Simulation summary

SiH3CH3(a) → CH3(a) + SiH3(a) on the Si-terminated (111) surface of TiSi2 with the C54 structure was studied in rev-vdW-DF2 (remark: this method missed its lab check), where its forward barrier E_a,fwd, referenced to the adsorbed reactant equals 0.81 eV and its E_TS − E(gas-phase reactant) equals 0.38 eV. splitting of chemisorbed Mo(CH2CCH2) into a molybdenum adatom and adsorbed CH2CCH2 on Mo(111) was studied in RPBE//rev-vdW-DF2 (remark: the saddle has no imaginary mode on a rigid slab), where its forward barrier E_a,fwd, referenced to the adsorbed reactant equals 0.79 eV. Within RPBE//rev-vdW-DF2, the reaction Al(Me-amd)* → Al* + Me-amd* on Al-terminated θ-CuAl2(001) (Me-amd: N,N'-dimethylacetamidinate) is found to have a forward barrier E_a,fwd, referenced to the adsorbed reactant of 0.05 eV. BN* → B* + N* on Si-terminated NbSi2(10-12) was studied in rev-vdW-DF2 (remark: this method missed its lab check; the surface itself rearranges), where its forward barrier E_a,fwd, referenced to the adsorbed reactant equals 0.94 eV. Within rev-vdW-DF2, acac loss from adsorbed AlH2(acac), giving AlH2* + acac*, on Cu(111) (acac: acetylacetonate) (remark: this method missed its lab check; only an estimate, as no saddle converged; further bonds break past the saddle) is found to have a forward barrier E_a,fwd, referenced to the adsorbed reactant of 1.99 eV and an E_TS − E(gas-phase reactant) of 0.59 eV. Within r2SCAN+rVV10//rev-vdW-DF2, the reaction SiH2Cl2* → SiHCl2* + H* on Co/Si-terminated CoSi(100) precovered with 20.5 Co per nm² (1.17 nm² cell) (remark: the same calculation in rev-vdW-DF2 missed its lab check on clean surfaces' barriers; the energy of spin polarization is rev-vdW-DF2's; it may split as it lands; the saddle is mainly another motion than the bond's breaking; the slab's lower magnetic state isn't used; further bonds break past the saddle) is found to have a forward barrier E_a,fwd, referenced to the adsorbed reactant of 0.16 eV. the elementary step SiHI2* + * → SiHI* + I* on tetragonal MoSi2(112) with Si termination was studied in rev-vdW-DF2 (remark: this method missed its lab check), where its forward barrier E_a,fwd, referenced to the adsorbed reactant equals 0.01 eV. Within rev-vdW-DF2, the reaction CH3N* → CH2N* + H* on Al-terminated Al3Ti(110) (remark: this method missed its lab check) is found to have a forward barrier E_a,fwd, referenced to the adsorbed reactant of 1.07 eV.